Simulation summary

We ran LAK on r2SCAN geometries on an O atom (bonded to 3 In and 1 Ga; 3.99 Å from the defect) at an O vacancy holding one H (charge +1; as H on metal; the missing O was bonded to 1 In and 2 Ga; nearest metals Ga at 1.9 Å, Ga at 2.1 Å, In at 2.3 Å, Zn at 2.8 Å and Zn at 3.1 Å) in InGaZnO4 with an amorphous structure (remark: such values missed their lab check; a learned potential made the glass; includes a lasting rearrangement of the glass) and found that its ¹⁷O quadrupolar coupling constant C_Q is 3.32 MHz.